With r2SCAN+rVV10, we obtain for the Ir (111)–Li3PO4 (110) (lithiophosphate type) interface (remark: this method failed a lab check: a work of adhesion's change between two substrates) a work of separation of 0.700 J/m^2, a work of adhesion (capped at twice the metal surface energy) of 0.698 J/m^2 and a θ_c of 139 °.

With r2SCAN+rVV10, we obtain for I41/amd Sn (101) deposited on P4/nmm ZrS (001) a work of separation of 0.734 J/m^2, a minimum interfacial distance of 3.07 angstrom and a Φ(film) − Φ(substrate) of 1.10 eV.

Calculations on Cmcm Al2TiO5 (010) deposited on P-3m1 ZrS2 (0001) with r2SCAN+rVV10 yield a work of separation of 0.372 J/m^2, a minimum interfacial distance of 2.21 angstrom and an interface dipole potential of -0.278 eV.

With r2SCAN+rVV10, we obtain for P63/mmc V2GaC (0001) deposited on P63/mmc V2AlC (0001) a work of separation of 6.31 J/m^2, a minimum interfacial distance of 2.76 angstrom and a Φ(film) − Φ(substrate) of -0.00261 eV.

Calculations on Cmce LaOS (110) deposited on P4/nmm LaOF (101) with r2SCAN+rVV10 yield a work of separation of 0.651 J/m^2, a minimum interfacial distance of 2.43 angstrom and an interface dipole potential of -0.0146 eV.

Calculations on P-4m2 HgCdTe2 (001) [zincblende (100)] deposited on Pnma YF3 (010) with r2SCAN+rVV10 yield a work of separation of 0.222 J/m^2, a minimum interfacial distance of 2.79 angstrom and an interface dipole potential of 0.00112 eV.

Calculations on Pna21 BeSiN2(010) on P42/mnm MgSb2O6(101) with r2SCAN+rVV10 yield a work of separation of 2.30 J/m^2, a minimum interfacial distance of 1.61 angstrom and an interface dipole potential of -0.307 eV.

Calculations on the Os (0001)–CaMoO4 (001) (scheelite type) interface with r2SCAN+rVV10 (remark: this method failed a lab check: a work of adhesion's change between two substrates) yield a work of separation of 1.00 J/m^2, a work of adhesion (capped at twice the metal surface energy) of 1.00 J/m^2 and a θ_c of 137 °.

With r2SCAN+rVV10, we obtain for Pm-3m LaAlO3 (110) deposited on F-43m HfPdSn (110) a work of separation of 1.86 J/m^2, a minimum interfacial distance of 1.98 angstrom and an interface dipole potential of -0.513 eV.

With r2SCAN+rVV10, we obtain for double-layer Nb3Cl8 a work of separation of 0.231 J/m^2, an interlayer shear force constant per unit area of 12.3 GPa/nm and a van der Waals gap (nucleus to nucleus) of 2.95 angstrom.

With r2SCAN+rVV10, we obtain for R-3m B(01-12) on P42/mnm SnO2(100) a work of separation of 3.43 J/m^2, a minimum interfacial distance of 1.41 angstrom and an interface dipole potential of -0.542 eV.

With r2SCAN+rVV10, we obtain for Fm-3m CaO(100) on R-3c GaBO3(10-14) a work of separation of 0.717 J/m^2, a minimum interfacial distance of 1.89 angstrom and an interface dipole potential of -1.51 eV.